compound & space group & theory & atomic volume [A^3/atom] \\
\hline
trigonal magnesium nickel germanide (MgNi$_2$Ge$_2$) & No. 164 & HSE06 & 14.5 \\
hexagonal Y$_6$AgBi$_2$ intermetallic & No. 189 & r2SCAN & 29.3 \\
trigonal thallium calcium tin nitride (TlCaSn$_2$N$_2$) & No. 164 & r²SCAN+rVV10 & 18.9 \\
monoclinic palladium hafnium oxide (PdHf$_7$O$_{16}$) & No. 9 & r2SCAN & 11.2 \\
rhombohedral Fr$_2$O (francium oxide) & No. 166 & r²SCAN+rVV10 & 34.6 \\
hexagonal Hg$_2$Zn intermetallic & No. 194 & r²SCAN+rVV10 & 20.9 \\
CuMgBeInTe4 & I-4 & r²SCAN+rVV10 & 28.6 \\
orthorhombic Cs$_4$Tl$_2$PbHg$_8$CdS$_{16}$ & No. 22 & r2SCAN & 31.5 \\